Computed values

With r2SCAN+rVV10 with HSE06 band edges, we obtain for an antimony self-interstitial in wurtzite AlSb a number of unpaired electrons in the +1 charge state of 0.00, a number of unpaired electrons in the 0 charge state of 1 and a number of unpaired electrons in the -1 charge state of 0.00.
With r2SCAN with HSE06 band edges, we obtain for fluorine incorporated on the oxygen sublattice in monoclinic H1 Nd1 O5 S1 (P21/c) (site 4e at 0.24 0.59 0.04, in the growth that favours it most) an E_f(q = +1, E_F = E_VBM) of -2.32 eV, an E_f(q = 0, E_F = E_VBM) of 3.31 eV and an E_f(q = -1, E_F = E_VBM) of 7.62 eV.
With DFT-r2SCAN, we obtain for the (101) surface of CoIr4 (I4/m) (ending in Co over Ir) a vacuum work function of 4.68 eV.
Calculations on the orthorhombic Fe1 P1 Re1(001) surface (Pnma) (outermost layer Re, subsurface P) with DFT-r2SCAN yield a vacuum work function of 4.52 eV.
With DFT-HSE06, we obtain for the oxygen-arsenic pair (O_{C}–As_{Si}) in 4H-SiC (P63mc) a net spin magnetic moment m_s at defect charge +3 of 0 μB, a net spin magnetic moment m_s at defect charge +2 of 1 μB and a net spin magnetic moment m_s at defect charge +1 of 0 μB.
Calculations on an oxygen self-interstitial in triclinic Ca5 Ge3 O11 (P-1) (in the growth that favours it most) with r2SCAN with HSE06 band edges yield an E_f(q = +2, E_F = E_VBM) of 1.21 eV, an E_f(q = +1, E_F = E_VBM) of 1.08 eV, an E_f(q = 0, E_F = E_VBM) of 1.78 eV, an E_f(q = -1, E_F = E_VBM) of 4.23 eV and an E_f(q = -2, E_F = E_VBM) of 6.96 eV.
Calculations on the monoclinic Co2 Ir1(100) surface (Cm) (outermost layer Ir, subsurface Co) with DFT-r2SCAN yield a vacuum work function of 4.82 eV.
With DFT-HSE06, we obtain for palladium at an interstitial site in B-Ta2O5 (C2/c) (remark: further charges may be stable) an ε(4+/3+) − E_v of 1.76 eV, an E_c − ε(4+/3+) of 2.94 eV, an ε(3+/2+) − E_v of 2.01 eV, an E_c − ε(3+/2+) of 2.69 eV, an ε(2+/+) − E_v of 2.62 eV and an E_c − ε(2+/+) of 2.08 eV.
With DFT-r2SCAN, we obtain for the cubic Al1 Au2 Mn1(100) surface (Fm-3m) (outermost layer half a plane of MnAl, subsurface 2 Au) a local moment on the manganese atoms nearest the surface of 4.19 μB.
Calculations on silicon incorporated on the gallium sublattice in CuAu-ordered Ga2SbAs (in the growth that favours it most) with r2SCAN+rVV10 with HSE06 band edges yield an E_f(q = +1, E_F = E_VBM) of 0.26 eV and an E_f(q = 0, E_F = E_VBM) of 0.92 eV.
Calculations on the triclinic Zn3(HPO4)(SeO3)2·H2O(21-1) surface (P-1) (outermost layer O, subsurface HO8Se) with DFT-r2SCAN yield a surface formation energy of 0.65 J m-2.
With r2SCAN with HSE06 band edges, we obtain for magnesium incorporated on the copper sublattice in orthorhombic Cu3 Nb1 S2 Se2 (Cmm2) (site 4c at 0.25 0.25 0.48, in the growth that favours it most) (remark: further charges may be stable) a midgap formation energy of 1.70 eV.
With r2SCAN with HSE06 band edges, we obtain for O vacancy in HoAl3(BO3)4 (R32) (site 18f at 0.03 0.22 0.19, in the growth that favours it most) (remark: further charges may be stable) a midgap formation energy of 1.96 eV.
With DFT-r2SCAN, we obtain for the (010) surface of Dy2Ni3B6 (Cmmm) (ending in 2 B over Ni3B2) a vacuum work function of 5.28 eV.
With r2SCAN with HSE06 band edges, we obtain for Nd on Mg's site in MgNH (P6/m) (site 6j at 0.07 0.43 0, in equilibrium with the phases into which the crystal would decompose) an E_f(q = +1, E_F = E_VBM) of -1.48 eV.
Calculations on the calcium-calcium pair (Ca_{Zr}–Ca_{Zr}) in monoclinic ZrO2 (P21/c) with DFT-HSE06 (remark: the host may rearrange around Ca_Zr–Ca_Zr(-1); the host may rearrange around Ca_Zr(0)) yield a binding energy of the complex (Ca_{Zr} (q = -1) + Ca_{Zr} (q = 0) -> (Ca_{Zr}–Ca_{Zr}) (q = -1), energy cost of separating the pair) of 1.12 eV.
With r2SCAN+rVV10 with HSE06 band edges, we obtain for ytterbium incorporated on the germanium sublattice in tetragonal Ge1 S2 (P42/nmc) (in the growth that favours it most) (remark: further charges may be stable) an E_f(q = 0, E_F = E_VBM) of 2.46 eV, an E_f(q = -1, E_F = E_VBM) of 3.18 eV and an E_f(q = -2, E_F = E_VBM) of 5.42 eV.
With PBE0, we obtain for the sodium-aluminum pair (Na_{Zn}–Al_{Zn}) in O1 Zn1 (remark: a level of Na_Zn may be missing) a binding energy of the complex (Al_{Zn} (q = +1) + Na_{Zn} (q = -1) -> (Al_{Zn}–Na_{Zn}) (q = 0), energy cost of separating the pair) of 0.60 eV.
With r2SCAN+rVV10 with HSE06 band edges, we obtain for a selenium vacancy in ε-InSe (P-6m2) (site 2i at 2/3 1/3 0.16, in the growth that favours it most) a midgap formation energy of 1.29 eV.
Calculations on chlorine incorporated on the sulfur sublattice in orthorhombic FeS2 with r2SCAN with HSE06 band edges yield a PL FWHM (300 K, hole capture, initial charge 0) of 0.23 eV.
With r2SCAN+rVV10 with HSE06 band edges, we obtain for phosphorus incorporated on the silicon sublattice in monoclinic S2 Si1 (P21/c) a 0–0 transition energy for hole capture starting from charge state 0 of 2.42 eV, a relaxation energy for hole capture in charge state 0 of 1.17 eV, an average phonon energy for hole capture in charge state 0 of 31 meV, a lower limit of the Huang-Rhys parameter for hole capture at q = 0 of 37.2, a classical hole capture barrier from the configuration coordinate diagram (initial charge 0) of 0.34 eV and a free-to-bound emission peak (radiative hole capture, initial q = 0) of 1.25 eV.
With r2SCAN with HSE06 band edges, we obtain for hydrogen incorporated on the oxygen sublattice in bixbyite Sc2O3 an ε(+/0) − E_v of 4.91 eV, an E_c − ε(+/0) of 0.78 eV, an ε(0/-) − E_v of 5.21 eV and an E_c − ε(0/-) of 0.49 eV.
With DFT-HSE06, we obtain for silicon incorporated on the aluminum sublattice in orthorhombic Al2 Ru1 (Fddd) an ε(+/0) − E_v of 0.58 eV and an E_c − ε(+/0) of 0.01 eV.
With DD-RSH-CAM, we obtain for germanium incorporated on the zirconium sublattice in orthorhombic Hf1 O4 Zr1 (Cmmm) a zero-phonon line energy E_ZPL for capture of an electron by the defect with charge +1 of 4.82 eV, a reorganisation energy λ for electron capture by a centre of charge +1 of 1.63 eV, an average vibrational quantum for electron capture by a centre of charge +1 of 49 meV, a lower bound on the HR factor for electron capture at charge +1 of 33.0, a classical barrier for nonradiative electron capture in the +1 charge state of 1.55 eV and a free-to-bound emission peak (radiative electron capture, initial q = +1) of 3.18 eV.
With r2SCAN with HSE06 band edges, we obtain for O vacancy in BiCuW2O8 (P-1) (site 2i at 0.5 0.73 0.92, in the growth that favours it most) an E_f(q = +2, E_F = E_VBM) of 0.87 eV, an E_f(q = +1, E_F = E_VBM) of 1.97 eV, an E_f(q = 0, E_F = E_VBM) of 3.14 eV, an E_f(q = -1, E_F = E_VBM) of 4.60 eV and an E_f(q = -2, E_F = E_VBM) of 6.34 eV.
With DFT-r2SCAN, we obtain for the (010) surface of Ca3Ag2In4 (C2/m) (ending in Ca3Ag2In4 over Ca3Ag2In4) an out-of-plane displacement of outer silver atoms (positive away from the slab centre) of -0.16 Å and an out-of-plane displacement of outer indium atoms (positive away from the slab centre) of 0.17 Å.
Calculations on a barium vacancy in orthorhombic Au1 Ba1 La1 Se2 Te1 (Cmcm) (in the growth that favours it most) with r2SCAN+rVV10 with HSE06 band edges yield an E_f(q = +2, E_F = E_VBM) of 2.76 eV, an E_f(q = 0, E_F = E_VBM) of 2.09 eV, an E_f(q = -1, E_F = E_VBM) of 2.11 eV and an E_f(q = -2, E_F = E_VBM) of 2.22 eV.
With DFT-r2SCAN, we obtain for the hexagonal Hf1 P1 Sb1 Zr1(10-11) surface (P63mc) (outermost layer Sb, subsurface Zr and P) a vacuum work function of 4.28 eV.
With r2SCAN with HSE06 band edges, we obtain for a germanium vacancy in ZnGeO3 ilmenite an ε(3-/4-) − E_v of 3.08 eV and an E_c − ε(3-/4-) of 1.33 eV.
With r2SCAN+rVV10, we obtain for orthorhombic Hf1 Se5 (Cmcm) a nearest-neighbour Se–Se distance of 2.38 Å and a shortest Hf–Se distance of 2.71 Å.
With r2SCAN+rVV10, we obtain for rhombohedral Cl1 Gd1 H2 (R-3m) an E_exfol of 14.2 meV/Å², an exfoliation energy per atom of 21 meV atom⁻¹, a single-layer ionisation potential of 5.80 eV and an electron affinity of an isolated layer of 3.94 eV.
With r2SCAN with HSE06 band edges, we obtain for a tantalum-on-lithium antisite defect in orthorhombic Li1 O3 Ta1 (Pnma) (in the growth that favours it most) (remark: further charges may be stable) a midgap formation energy of -3.68 eV.